Formula  Symmetry  System  Theory  Remark  Result
AgAlGeSe4  I-4, No. 82  -  hybrid DFT (HSE06)  -  calculated smallest direct band-gap energy Eg,dir 2.50 eV
MgHgSi2As4  I-4, No. 82  -  r2SCANh  without LO-TO splitting  highest Γ-point phonon frequency 396 cm-1
Nb2Ge  Pnma, No. 62  -  DFT (r2SCAN)  -  theoretical density 8.36 g/cm3; ΔE vs. competing phases -16 meV atom⁻¹; cohesive energy 6.09 eV/atom; density of states at the Fermi level 0.37 per eV per atom
Ti4BN3  Cmcm, No. 63  spin-orbit: if heavy  r2SCAN with the coupling to phonons  -  γ (r2SCAN, with SOC correction if any) 13.62 mJ/(mol K²)
Ho10In3Bi3  P-62m, No. 189  -  r2SCAN+rVV10  -  incompressibility 66 GPa
MnPtAl  P-62m  -  DFT (r2SCAN)  -  largest atomic magnetic moment 3.93 Bohr magnetons; saturation magnetization 1.01 T; magnitude of the spin polarization at the Fermi level 38 %; FM stabilisation energy against the most favourable competing order 8 meV per magnetic atom
MgSiN2  Pna21  temperature: 300  Boltzmann equation in PET-MAD, on a structure that the potential relaxed and DFT didn't  -  directionally averaged lattice contribution to the thermal conductivity at 300 K (MLFF + BTE) 48.49 W/(m·K); largest principal value of the lattice thermal conductivity tensor at 300 K (machine learning interatomic potential, phonon BTE) 49.75 W/(m·K); κL along the lowest-κ direction at 300 K (MLIP, BTE) 46.27 W/(m·K); lattice thermal conductivity anisotropy ratio κ_max/κ_min at 300 K (BTE, machine-learned potential) 1.08; κL,avg (300 K, isotopically pure, BTE, MLIP) 50.53 W/(m·K); MLIP-predicted mean relative line width of the phonon modes at 300 K from the Peierls-Boltzmann equation 0.50 %
Dy2Cr2C3  C2/m, No. 12  -  r2SCAN, for the best-conducting or the mean polarisation  above a zero of ε1 at 0.83 eV that is too damped to count  first plasmon energy Ep (best-conducting or mean polarisation) 16.35 eV
chalcopyrite MgSnP2  -  -  r2SCAN+rVV10  -  largest eigenvalue of κ_lat (r2SCAN, phonon BTE, T = 300 K) 20.30 W/(m·K)
Hf6In2N  P-3m1, No. 164  -  DFT (r2SCAN)  -  average volume per atom 19.4 Å3/atom
KAg4In8  I4/mmm, No. 139  -  phonons alone in r2SCAN, at 300 K  -  electronic mean free path ℓ at T = 300 K from r²SCAN, with any spin–orbit coupling correction included 7.0 nm; intrinsic (phonon-limited) resistivity ρe-ph at T = 300 K (r²SCAN plus SOC correction, if any) 25.46 μΩ cm
Ta6Fe7  R-3m  -  r2SCAN+rVV10  -  mean interband contribution to Im ε between 800 and 2500 nm 52.6; spectrally averaged (700–1350 nm) volume-normalised absorption of a small nanosphere in water 3.5 μm² per μm³; spectrally averaged (400–700 nm) volume-normalised absorption of a small nanosphere in water 11.2 μm² per μm³
gadolinium pyrosilicate  P21/c, No. 14  -  Boltzmann equation in r2SCAN  without scattering by spins  lattice thermal conductivity along the least conductive direction at 300 K (r2SCAN) 2.30 W/(m·K)
Mn8Ge  Fmmm, No. 69  (011) surface plane  DFT (r2SCAN)  -  E_surf 1.55 J m⁻²
Y2SCl2  R-3m, No. 166  -  r2SCAN with the coupling to phonons  -  γ (r2SCAN, with SOC correction if any) 6.90 mJ/(mol K²)
Nb5Ge3C  P63/mcm, No. 193  -  DFT (r2SCAN)  -  magnetization M 0.00 μB/atom